First-principles data

Crystal, Symmetry, Functional, Mean Na-site bond distance (CN = 4) [Å]
Ga2Na2S3Se, "Pm, No. 6", DFT (PBE), 2.910
Na2NbO6Ta, "C2/c, No. 15", DFT (PBE), 2.355